| compound | theory | electronic density of states near the Fermi level (within about 0.2 eV) [states/eV per atom] | average band velocity magnitude at EF [10⁵ m/s] | spin polarization near EF [%] | largest on-site spin moment [μ_B] | experiment |
|---|---|---|---|---|---|---|
| fcc Ni | LDA | 1.796 | 2.685 | -79.21 | 0.616 | ordered moment = 0.6 μB (fcc, for Ni, 0 K, neutron diffraction) |